DFT results

We ran HSE06 hybrid DFT on gallium-site iridium (Ir_Ga) in wurtzite GaN (charge 0, spin 1, about Cs symmetry, nucleus: Ga with 4 N at 1.94 to 1.97 Å, 3.26 Å from the atom with the most spin) (remark: the isotropic part lacks core polarization) and found that its ⁶⁹Ga principal hyperfine coupling constant (smallest in magnitude) is 16.1 MHz, its intermediate-magnitude principal value of the ⁶⁹Ga hyperfine tensor is 16.3 MHz and its principal value of A(⁶⁹Ga) with the greatest magnitude is 19.4 MHz.